Simulation summary

Crystal & Symmetry & Theory & Remark & Result \\
\hline
ordered Mg$_{0.5}$Zn$_{0.5}$Al$_{2}$O$_{4}$ & R3m, rhombohedral & r2SCAN meta-GGA & - & hole effective mass m$_{h}$* harmonically averaged over directions 1.340 m₀ \\
MgZn$_{2}$In$_{2}$Se$_{6}$ & P1, triclinic & PBEsol+D3 & - & hole effective mass m$_{h}$* harmonically averaged over directions 0.297 m₀; mixing enthalpy with respect to R3 Zn$_{3}$In$_{2}$Se$_{6}$ and R3 Mg$_{3}$In$_{2}$Se$_{6}$ -1.998 meV atom⁻¹ \\
GaPS2Se2 & C2 & r2SCAN meta-GGA & - & hole effective mass m$_{h}$* harmonically averaged over directions 0.770 m₀ \\
BaTiTa$_{2}$O$_{8}$ & P$\bar{3}$m1, trigonal & MS0 & doubtful & hole effective mass m$_{h}$* harmonically averaged over directions 2.557 m₀ \\
ZrN2O6F2 & P-3m1 & AK13 & doubtful & hole effective mass m$_{h}$* harmonically averaged over directions 3.139 m₀ \\
KBeP & P$\bar{6}$m2, hexagonal & DFT-LDA & - & hole effective mass m$_{h}$* harmonically averaged over directions 0.453 m₀ \\
ordered Ba$_{0.5}$Sr$_{1.5}$Ag$_{2}$Se$_{3}$ & Cm, monoclinic & r2SCAN+D3(BJ)-ATM & - & hole effective mass m$_{h}$* harmonically averaged over directions 0.449 m₀ \\
Cs$_{6}$OTe$_{2}$ & Fm$\bar{3}$m, cubic & GGA-PBEsol & - & hole effective mass m$_{h}$* harmonically averaged over directions 0.532 m₀; G$_{VRH}$ 8.73 GPa; E$_{Hill}$ 21.47 GPa; c$_{11}$ 24.25 GPa; c$_{12}$ 7.69 GPa \\
ordered In$_{0.5}$Al$_{0.25}$Ga$_{0.25}$S$_{0.25}$Se$_{0.75}$ & Cm, monoclinic & DFT-LDA & - & hole effective mass m$_{h}$* harmonically averaged over directions 0.235 m₀; G$_{VRH}$ 17.63 GPa; E$_{Hill}$ 44.43 GPa; frequency of the highest optical mode at Γ in the computed cell 380.4 cm^-1; Voigt-Reuss-Hill Poisson ratio ν$_{VRH}$ 0.260 \\
Sc$_{3}$YAlN$_{5}$ & I4mm, tetragonal & mTASK & - & hole effective mass m$_{h}$* harmonically averaged over directions 0.363 m₀ \\
HgZn3S2Se2 & P3m1 & AM05+U & - & hole effective mass m$_{h}$* harmonically averaged over directions 0.335 m₀ \\
NaInSnO$_{4}$ & I$\bar{4}$, tetragonal & TASK & doubtful & hole effective mass m$_{h}$* harmonically averaged over directions 2.900 m₀ \\
InAl4P3As2 & Imm2 & r2SCAN meta-GGA & - & hole effective mass m$_{h}$* harmonically averaged over directions 0.326 m₀ \\
ordered Mg$_{0.25}$Hg$_{0.25}$Zn$_{0.5}$O & Pmm2, orthorhombic & DFT-LDA & doubtful: the gap is so narrow that the bands may be inverted & hole effective mass m$_{h}$* harmonically averaged over directions 1.686 m₀ \\
ordered GeS$_{0.5}$Se$_{1.5}$ & C2, monoclinic & GGA-PBEsol & - & hole effective mass m$_{h}$* harmonically averaged over directions 0.433 m₀; G$_{VRH}$ 11.85 GPa; E$_{Hill}$ 29.36 GPa; Voigt-Reuss-Hill Poisson ratio ν$_{VRH}$ 0.239; polycrystalline longitudinal sound velocity 2.802 km/s \\
Fr$_{2}$Cu$_{2}$TiTe$_{4}$ & C222, orthorhombic & mBEEF & doubtful & hole effective mass m$_{h}$* harmonically averaged over directions 1.104 m₀ \\